Simulation summary

* CuVO3 (space group Cm, no. 8): HSE06 computed direct band gap 2.163 eV
* AgBC4N4 (silver tetracyanoborate) (space group P-43m, no. 215), Ti incorporated on the Ag sublattice, 1/4 substitution: rev-vdW-DF2 computed max. energy gap near E_F 2.605 eV, computed gap between the highest occupied and lowest unoccupied levels 0.000 eV
* NaLiZnTe2 (space group P3m1): HSE06 hole effective mass m_h* harmonically averaged over directions 0.438 m_e, isotropic shear modulus μ (Hill approximation) 13.88 GPa, polycrystalline Young's modulus (Hill) 35.44 GPa, C11 56.98 GPa, C12 20.99 GPa, C13 12.29 GPa
* W2GeSi3 (space group Immm): SevenNet-l3i5 (machine-learned potential) (remark: without LO-TO splitting) highest optical phonon frequency at Γ 462 cm-1
* Y2HfTi3Rh6 (space group I4mm, no. 107): SevenNet-0 (machine-learned potential) volume per atom 17.3 Å³ per atom
* ordered Si0.5Ge0.5O2 (space group C2221, no. 20): HSE06 computed energy band gap 6.50 eV
* V5Sb4(110) surface (space group I4/m, no. 87), t_film = 13.8 Å: optPBE-vdW computed energy band gap 0.00 eV
* Y5Si3 (space group P63/mcm, no. 193), Pd incorporated on the Y sublattice (15-fold site), 1/20 substitution: MACE-MPA-0 (machine-learned potential) substitutional energy 1.03 eV